Calculated properties

Compound & Case & Theory & Remark & 0 K thermochemical threshold energy [eV] \\
\hline
gas-phase DEA reaction CFCl + e⁻ → CCl + F⁻ & - & ωB97M-V//ωB97X-D3(BJ) & not checked against measurements & 1.69 \\
InCl$_3$⁻ production from (InCl$_3$)2(g) by electron attachment with loss of neutral InCl$_3$ & - & PBE0-D3(BJ)//ωB97X-D3(BJ) & not checked against measurements & -1.17 \\
the gas-phase dissociative electron attachment e⁻ + Si(vinyl)F → SiF + C2H3⁻ & - & B2GP-PLYP-D3(BJ)//ωB97X-D3(BJ) & not checked against measurements & 3.04 \\
gas-phase dissociative electron attachment e⁻ + Pd(allyl)H → PdH + allyl⁻ & - & PBE0-D3(BJ)//ωB97X-D3(BJ) & not checked against measurements & 1.64 \\
gas-phase EI fragmentation GaO$_2$ + e⁻ → [GaO]⁺ + O + 2e⁻ & - & CCSD(T)//ωB97X-D3(BJ) & not checked against measurements & 13.11 \\
the gas-phase ion-pair formation e⁻ + Ge(OEt)3 → Ge(OEt)2⁻ + OEt⁺ (rearranged) + e⁻ & - & PBE0-D3(BJ)//ωB97X-D3(BJ) & not checked against measurements & 7.49 \\
the gas-phase dissociative electron attachment e⁻ + NbBr2 → NbBr + Br⁻ & - & ωB97M-V//ωB97X-D3(BJ) & not checked against measurements & 1.00 \\
Cl⁺ fragment ion production via e⁻ + MnCl$_2$ → MnCl + Cl⁺ + 2e⁻ in the gas phase & - & ωB97M-V//ωB97X-D3(BJ) & not checked against measurements & 17.59 \\
B(OH)$_2$⁻ + B(OH)$_2$ channel of DEA to gaseous B$_2$(OH)$_4$ & parent molecule: tetrahydroxydiboron & r²SCAN-D4//ωB97X-D3(BJ) & not checked against measurements & 3.74 \\
gas-phase dissociative ionization e⁻ + TaEtCl3 → TaEtCl2⁺ (rearranged) + Cl + 2 e⁻ & - & r²SCAN-D4//ωB97X-D3(BJ) & not checked against measurements & 11.28 \\
gas-phase dissociative ionization e⁻ + BH(OMe) → B(OMe)⁺ + H + 2 e⁻ & - & r²SCAN-D4//ωB97X-D3(BJ) & not checked against measurements & 11.31 \\
Br⁺ fragment ion production via e⁻ + YBr$_2$ → YBr + Br⁺ + 2e⁻ in the gas phase & - & PBE0-D3(BJ)//ωB97X-D3(BJ) & not checked against measurements & 16.25 \\
ion-pair production in the gas phase (e + AsF$_4$ → AsF$_3$⁺ + F⁻ + e) & - & ωB97M-V//ωB97X-D3(BJ) & not checked against measurements & 10.42 \\
the gas-phase dissociative ionization e⁻ + AlCpCl2 → AlCl2 + Cp⁺ + 2 e⁻ & - & B2GP-PLYP-D3(BJ)//ωB97X-D3(BJ) & not checked against measurements & 11.59 \\
gas-phase dissociative ionization e⁻ + HfCp2(NH2) → HfCp(NH2) + Cp⁺ + 2 e⁻ & - & ωB97M-V//ωB97X-D3(BJ) & not checked against measurements; spin-contaminated & 12.94 \\
reaction In(O$_2$CH)(g) + e⁻ → In⁺(g) + O$_2$CH(g) + 2e⁻ & - & ωB97M-V//ωB97X-D3(BJ) & not checked against measurements & 10.27 \\
dissociative electron attachment to gas-phase InH$_2$(OH$_2$) giving InH(OH$_2$)⁻ (a weakly bound complex of fragments) + H & - & CCSD(T)//ωB97X-D3(BJ) & not checked against measurements & 1.02 \\
gas-phase dissociative ionization e⁻ + SiMe2(OtBu) → SiMe2⁺ + OtBu + 2 e⁻ & - & PBE0-D3(BJ)//ωB97X-D3(BJ) & not checked against measurements & 11.39 \\
electron attachment to an isolated HNCO molecule with dissociation into neutral CO and the NH⁻ anion & parent molecule: isocyanic acid & r²SCAN-D4//ωB97X-D3(BJ) & not checked against measurements & 3.76 \\
the gas-phase dissociative electron attachment e⁻ + TaHCl2 → TaHCl⁻ + Cl & - & r²SCAN-D4//ωB97X-D3(BJ) & not checked against measurements; a ground state's spin is unsure & 4.24 \\
the gas-phase dissociative ionization e⁻ + InHEt2 → InEt2 + H⁺ + 2 e⁻ & - & r²SCAN-D4//ωB97X-D3(BJ) & not checked against measurements & 16.45 \\
gas-phase dissociative ionization e⁻ + TiF2(NMe2)2 → TiF2(NMe2)⁺ + NMe2 + 2 e⁻ & - & B2GP-PLYP-D3(BJ)//ωB97X-D3(BJ) & not checked against measurements & 10.66 \\
dissociative electron attachment to gas-phase SO$_2$H$_2$ giving S(O)H$_2$⁻ (a weakly bound complex of fragments) + O & - & CCSD(T)//ωB97X-D3(BJ) & not checked against measurements & 3.52 \\
reaction ZnH(SiH$_3$)(g) + e⁻ → ZnH(g) + SiH$_3$⁺(g) + 2e⁻ & - & CCSD(T)//ωB97X-D3(BJ) & not checked against measurements & 11.08 \\